Calculated properties

Ni-substituting Al at the [001] symmetric tilt Σ5 (310) grain boundary in CsCl-type NiAl, one antisite atom per 0.78 nm² / RPBE (remark: not checked against measurements) / segregation energy at the free surface minus that at the interface per antisite atom (both negative if bound), for the most stable site on either fracture surface -0.95 eV
Rh→Al substitution (Rh in place of Al) at the Σ3 (111)[1-10] symmetric tilt GB in CsCl-structure RhAl, one antisite atom per 0.61 nm² / RPBE (remark: not checked against measurements; the fracture surfaces are metastable) / embrittling potency per antisite atom in the Rice-Wang model, in the sign convention negative = embrittler and positive = cohesion enhancer, antisite atom not moved from its as-cleaved site 0.14 eV